First-principles data

LuYOsMg in F-43m by PBEsol → lowest optical phonon at the zone centre (negative if imaginary) 91.21 cm⁻¹
Li3LaPSb in P3m1, No. 156, lattice parameters set to Li3LaPAs values by PBE → lowest optical phonon at the zone centre (negative if imaginary) 103.9 cm⁻¹